Computed values

Compound & System & Method & Remark & Isotropic ¹H hyperfine coupling a [MHz] & Axial ¹H hyperfine coupling b (A∥ = a + 2b) [MHz] & Net spin on the atom (in its Voronoi cell) [electrons] \\
\hline
theta-Al2O3 & aluminum-site magnesium complexed with interstitial hydrogen, charge +1, spin 1/2, on the Al site with 6 O at a mean 1.93 Å, about C1 symmetry, nucleus: H with 1 O at 0.98 Å, part of the defect, 3.67 Å from the atom with the most spin & hybrid DFT (HSE06) & HSE06, which gave the structure, may spread the hole too far & 0.03 & 1.27 & 0.000 \\